## polar orthorhombic (Pca21) Hf0.5Zr0.5O2 with Sc on 3.12% of the cation sites and P on 3.12% of the cation sites, stress-free, one quasi-random Hf15Zr15ScPO64 cell
r2SCAN+rVV10 results
mean atomic charge of Sc from Bader analysis: 2.13 e
mean atomic charge of Hf from Bader analysis: 2.73 e
mean atomic charge of Zr from Bader analysis: 2.69 e
mean atomic charge of P from Bader analysis: 3.83 e
mean atomic charge of O from Bader analysis: -1.36 e

## monoclinic (P21/c) Hf₀.₅Zr₀.₅O₂ where Sc occupies 6.25% of the cation sites and F occupies 3.12% of the anion sites, cell and ions relaxed to zero stress, single Hf₁₅Zr₁₅Sc₂O₆₂F₂ SQS cell
r2SCAN+rVV10 results
mean atomic charge of Sc from Bader analysis: 2.14 e
mean atomic charge of Hf from Bader analysis: 2.72 e
mean atomic charge of Zr from Bader analysis: 2.68 e
mean atomic charge of O from Bader analysis: -1.35 e
mean atomic charge of F from Bader analysis: -0.81 e

## scandium-doped Hf₀.₅Zr₀.₅O₂, monoclinic P21/c polymorph, 18.8% cation-site substitution, 4.69% of O sites vacant as compensation, cell and ions relaxed to zero stress, single Hf₁₃Zr₁₃Sc₆O₆₁ SQS cell
r2SCAN+rVV10 results
mean atomic charge of Sc from Bader analysis: 2.11 e
mean atomic charge of Hf from Bader analysis: 2.71 e
mean atomic charge of Zr from Bader analysis: 2.67 e
mean atomic charge of O from Bader analysis: -1.36 e

## HfO₂ in the tetragonal P42/nmc phase with 3.12% scandium and 3.12% niobium substitution on the cation sublattice, cell and ions relaxed to zero stress, single Hf₃₀ScNbO₆₄ SQS cell
r2SCAN+rVV10 results
mean atomic charge of Sc from Bader analysis: 2.14 e
mean atomic charge of Hf from Bader analysis: 2.74 e
mean atomic charge of Nb from Bader analysis: 2.85 e
mean atomic charge of O from Bader analysis: -1.36 e

## polar orthorhombic (Pca21) ZrO2 with Sc on 12.5% of the cation sites and F on 6.25% of the anion sites, stress-free, one quasi-random Zr28Sc4O60F4 cell
r2SCAN+rVV10 results
mean atomic charge of Sc from Bader analysis: 2.14 e
mean atomic charge of Zr from Bader analysis: 2.69 e
mean atomic charge of O from Bader analysis: -1.34 e
mean atomic charge of F from Bader analysis: -0.82 e

## antipolar orthorhombic (Pbca) ZrO2 with Sc on 12.5% of the cation sites and Ta on 12.5% of the cation sites, stress-free, one quasi-random Zr24Sc4Ta4O64 cell
r2SCAN+rVV10 results
mean atomic charge of Sc from Bader analysis: 2.13 e
mean atomic charge of Zr from Bader analysis: 2.69 e
mean atomic charge of Ta from Bader analysis: 3.04 e
mean atomic charge of O from Bader analysis: -1.33 e

## m-phase HfO₂ (P21/c) containing scandium at 3.12% and tantalum at 3.12% of all cations, cell and ions relaxed to zero stress, single Hf₃₀ScTaO₆₄ SQS cell
r2SCAN+rVV10 results
mean atomic charge of Sc from Bader analysis: 2.13 e
mean atomic charge of Hf from Bader analysis: 2.72 e
mean atomic charge of Ta from Bader analysis: 3.04 e
mean atomic charge of O from Bader analysis: -1.36 e

## monoclinic (P21/c) Hf0.5Zr0.5O2 with Sc on 12.5% of the cation sites and compensating vacancies on 3.12% of the O sites, clamped to the polar phase's (111) plane at +2% biaxial strain, in its own lowest orientation, one quasi-random Hf14Zr14Sc4O62 cell
r2SCAN+rVV10 results
mean atomic charge of Sc from Bader analysis: 2.11 e
mean atomic charge of Hf from Bader analysis: 2.71 e
mean atomic charge of Zr from Bader analysis: 2.67 e
mean atomic charge of O from Bader analysis: -1.35 e

## Sc,Nb co-doped antipolar orthorhombic Pbca ZrO₂ with 6.25% Sc and 6.25% Nb on the cation sites, cell and ions relaxed to zero stress, single Zr₂₈Sc₂Nb₂O₆₄ SQS cell
r2SCAN+rVV10 results
mean atomic charge of Sc from Bader analysis: 2.14 e
mean atomic charge of Zr from Bader analysis: 2.69 e
mean atomic charge of Nb from Bader analysis: 2.88 e
mean atomic charge of O from Bader analysis: -1.33 e

## Hf₀.₅Zr₀.₅O₂ in the tetragonal P42/nmc phase with 3.12% scandium and 3.12% tantalum substitution on the cation sublattice, cell and ions relaxed to zero stress, single Hf₁₅Zr₁₅ScTaO₆₄ SQS cell
r2SCAN+rVV10 results
mean atomic charge of Sc from Bader analysis: 2.14 e
mean atomic charge of Hf from Bader analysis: 2.74 e
mean atomic charge of Zr from Bader analysis: 2.70 e
mean atomic charge of Ta from Bader analysis: 3.01 e
mean atomic charge of O from Bader analysis: -1.35 e

## scandium-doped tetragonal Hf₀.₅Zr₀.₅O₂ (space group P42/nmc) with Sc on 6.25% of its cation sites and compensating vacancies on 1.56% of its O sites, on a (111) polar-phase template at +2% epitaxial strain, in its own energetically favored orientation, one Hf₁₅Zr₁₅Sc₂O₆₃ quasirandom configuration
r2SCAN+rVV10 results
remark: the tetragonal cell is distorted, and is tetragonal only on average
mean atomic charge of Sc from Bader analysis: 2.12 e
mean atomic charge of Hf from Bader analysis: 2.73 e
mean atomic charge of Zr from Bader analysis: 2.69 e
mean atomic charge of O from Bader analysis: -1.36 e

## polar orthorhombic (Pca21) ZrO2 with Sc on 9.38% of the cation sites and V on 9.38% of the cation sites, stress-free, one quasi-random Zr26Sc3V3O64 cell
r2SCAN+rVV10 results
mean atomic charge of Sc from Bader analysis: 2.13 e
mean atomic charge of Zr from Bader analysis: 2.69 e
mean atomic charge of V from Bader analysis: 2.35 e
mean atomic charge of O from Bader analysis: -1.30 e

## HfO₂ in the tetragonal P42/nmc phase with 6.25% scandium and 6.25% tantalum substitution on the cation sublattice, cell and ions relaxed to zero stress, single Hf₂₈Sc₂Ta₂O₆₄ SQS cell
r2SCAN+rVV10 results
mean atomic charge of Sc from Bader analysis: 2.13 e
mean atomic charge of Hf from Bader analysis: 2.74 e
mean atomic charge of Ta from Bader analysis: 3.03 e
mean atomic charge of O from Bader analysis: -1.36 e

## m-phase ZrO₂ (P21/c) containing scandium at 3.12% and niobium at 3.12% of all cations, cell and ions relaxed to zero stress, single Zr₃₀ScNbO₆₄ SQS cell
r2SCAN+rVV10 results
mean atomic charge of Sc from Bader analysis: 2.13 e
mean atomic charge of Zr from Bader analysis: 2.68 e
mean atomic charge of Nb from Bader analysis: 2.87 e
mean atomic charge of O from Bader analysis: -1.34 e

## Sc,Nb co-doped antipolar orthorhombic Pbca Hf₀.₅Zr₀.₅O₂ with 12.5% Sc and 12.5% Nb on the cation sites, cell and ions relaxed to zero stress, single Hf₁₂Zr₁₂Sc₄Nb₄O₆₄ SQS cell
r2SCAN+rVV10 results
mean atomic charge of Sc from Bader analysis: 2.13 e
mean atomic charge of Hf from Bader analysis: 2.73 e
mean atomic charge of Zr from Bader analysis: 2.69 e
mean atomic charge of Nb from Bader analysis: 2.88 e
mean atomic charge of O from Bader analysis: -1.33 e

## m-phase HfO₂ (P21/c) containing scandium at 6.25% and niobium at 6.25% of all cations, cell and ions relaxed to zero stress, single Hf₂₈Sc₂Nb₂O₆₄ SQS cell
r2SCAN+rVV10 results
mean atomic charge of Sc from Bader analysis: 2.12 e
mean atomic charge of Hf from Bader analysis: 2.72 e
mean atomic charge of Nb from Bader analysis: 2.88 e
mean atomic charge of O from Bader analysis: -1.35 e

## m-phase HfO₂ (P21/c) containing scandium at 6.25% and tungsten at 3.12% of all cations, cell and ions relaxed to zero stress, single Hf₂₉Sc₂WO₆₄ SQS cell
r2SCAN+rVV10 results
mean atomic charge of Sc from Bader analysis: 2.12 e
mean atomic charge of Hf from Bader analysis: 2.72 e
mean atomic charge of W from Bader analysis: 3.14 e
mean atomic charge of O from Bader analysis: -1.35 e

## scandium-doped HfO₂, monoclinic P21/c polymorph, 6.25% cation-site substitution, 1.56% of O sites vacant as compensation, on a (001) polar-phase template at -3% epitaxial strain, in its own energetically favored orientation, one Hf₃₀Sc₂O₆₃ quasirandom configuration
r2SCAN+rVV10 results
mean atomic charge of Sc from Bader analysis: 2.10 e
mean atomic charge of Hf from Bader analysis: 2.71 e
mean atomic charge of O from Bader analysis: -1.36 e

## layered hexagonal GaN (layers constrained to be planar) with 25% of the cations replaced by Sc atoms that fill adjacent basal planes one after another, σ = 0, Ga₃₆Sc₁₂N₄₈ supercell
r2SCAN+rVV10 results
mean atomic charge of Sc from Bader analysis: 1.88 e
mean atomic charge of Ga from Bader analysis: 1.69 e
mean atomic charge of N from Bader analysis: -1.74 e

## Sc/Ta co-doped orthorhombic Pbcn Hf₀.₅Zr₀.₅O₂ with 6.25% Sc and 6.25% Ta on the cation sites, cell and ions relaxed to zero stress, single Hf₁₄Zr₁₄Sc₂Ta₂O₆₄ SQS cell
r2SCAN+rVV10 results
mean atomic charge of Sc from Bader analysis: 2.15 e
mean atomic charge of Hf from Bader analysis: 2.73 e
mean atomic charge of Zr from Bader analysis: 2.70 e
mean atomic charge of Ta from Bader analysis: 3.05 e
mean atomic charge of O from Bader analysis: -1.35 e

## tetragonal (P42/nmc) ZrO2 with Sc on 6.25% of the cation sites and V on 6.25% of the cation sites, stress-free, one quasi-random Zr28Sc2V2O64 cell
r2SCAN+rVV10 results
mean atomic charge of Sc from Bader analysis: 2.15 e
mean atomic charge of Zr from Bader analysis: 2.70 e
mean atomic charge of V from Bader analysis: 2.32 e
mean atomic charge of O from Bader analysis: -1.32 e

## Sc-doped polar orthorhombic (Pca2_1) HfO₂ with Sc on 6.25% of cation sites, compensating vacancies on 1.56% and uncompensated vacancies on 1.56% of the O sites, cell and ions relaxed to zero stress, single Hf₃₀Sc₂O₆₂ SQS cell
r2SCAN+rVV10 results
mean atomic charge of Sc from Bader analysis: 2.11 e
mean atomic charge of Hf from Bader analysis: 2.69 e
mean atomic charge of O from Bader analysis: -1.37 e

## Sc-doped polar orthorhombic Hf₀.₅Zr₀.₅O₂ (Pca2₁) with Sc on 6.25% of cation sites and charge-compensating vacancies on 1.56% of O sites, cell and ions relaxed to zero stress, single Hf₁₅Zr₁₅Sc₂O₆₃ SQS cell
r2SCAN+rVV10 results
mean atomic charge of Sc from Bader analysis: 2.12 e
mean atomic charge of Hf from Bader analysis: 2.73 e
mean atomic charge of Zr from Bader analysis: 2.69 e
mean atomic charge of O from Bader analysis: -1.36 e

## wurtzite AlN with Sc on 50% of the cation sites, with the dopants filling adjacent basal planes in turn, stress-free, Al24Sc24N48 cell
r2SCAN+rVV10 results
mean atomic charge of Sc from Bader analysis: 1.85 e
mean atomic charge of Al from Bader analysis: 2.48 e
mean atomic charge of N from Bader analysis: -2.17 e

## polar orthorhombic (Pca21) ZrO2 with Sc on 6.25% of the cation sites and compensating vacancies on 1.56% of the O sites, (111) film at -1% biaxial strain, one quasi-random Zr30Sc2O63 cell
r2SCAN+rVV10 results
mean atomic charge of Sc from Bader analysis: 2.11 e
mean atomic charge of Zr from Bader analysis: 2.69 e
mean atomic charge of O from Bader analysis: -1.35 e

## O-deficient Sc-doped monoclinic HfO₂ (P21/c), 6.25% of cations replaced by Sc, 1.56% of O sites vacant to balance the dopant and 3.12% more vacant and uncompensated, cell and ions relaxed to zero stress, single Hf₃₀Sc₂O₆₁ SQS cell
r2SCAN+rVV10 results
mean atomic charge of Sc from Bader analysis: 2.11 e
mean atomic charge of Hf from Bader analysis: 2.63 e
mean atomic charge of O from Bader analysis: -1.36 e

## scandium-doped Hf₀.₅Zr₀.₅O₂, monoclinic P21/c polymorph, 12.5% cation-site substitution, 3.12% of O sites vacant as compensation, cell and ions relaxed to zero stress, single Hf₁₄Zr₁₄Sc₄O₆₂ SQS cell
r2SCAN+rVV10 results
mean atomic charge of Sc from Bader analysis: 2.11 e
mean atomic charge of Hf from Bader analysis: 2.71 e
mean atomic charge of Zr from Bader analysis: 2.68 e
mean atomic charge of O from Bader analysis: -1.35 e

## scandium-doped tetragonal ZrO₂ (space group P42/nmc) with Sc on 18.8% of its cation sites and compensating vacancies on 4.69% of its O sites, cell and ions relaxed to zero stress, single Zr₂₆Sc₆O₆₁ SQS cell
r2SCAN+rVV10 results
mean atomic charge of Sc from Bader analysis: 2.13 e
mean atomic charge of Zr from Bader analysis: 2.69 e
mean atomic charge of O from Bader analysis: -1.36 e

## layered hexagonal AlN (layers constrained to be planar) with 41.7% of the cations replaced by Sc atoms that fill adjacent basal planes one after another, σ = 0, Al₂₈Sc₂₀N₄₈ supercell
r2SCAN+rVV10 results
mean atomic charge of Sc from Bader analysis: 1.88 e
mean atomic charge of Al from Bader analysis: 2.50 e
mean atomic charge of N from Bader analysis: -2.24 e

## Sc,Ta co-doped antipolar orthorhombic Pbca ZrO₂ with 6.25% Sc and 6.25% Ta on the cation sites, cell and ions relaxed to zero stress, single Zr₂₈Sc₂Ta₂O₆₄ SQS cell
r2SCAN+rVV10 results
mean atomic charge of Sc from Bader analysis: 2.14 e
mean atomic charge of Zr from Bader analysis: 2.69 e
mean atomic charge of Ta from Bader analysis: 3.04 e
mean atomic charge of O from Bader analysis: -1.34 e

## m-phase HfO₂ (P21/c) containing scandium at 12.5% and tantalum at 12.5% of all cations, cell and ions relaxed to zero stress, single Hf₂₄Sc₄Ta₄O₆₄ SQS cell
r2SCAN+rVV10 results
mean atomic charge of Sc from Bader analysis: 2.12 e
mean atomic charge of Hf from Bader analysis: 2.72 e
mean atomic charge of Ta from Bader analysis: 3.04 e
mean atomic charge of O from Bader analysis: -1.34 e

## layered hexagonal (held flat) GaN with Sc on 33.3% of the cation sites, with the dopants filling adjacent basal planes in turn, stress-free, Ga32Sc16N48 cell
r2SCAN+rVV10 results
mean atomic charge of Sc from Bader analysis: 1.89 e
mean atomic charge of Ga from Bader analysis: 1.68 e
mean atomic charge of N from Bader analysis: -1.75 e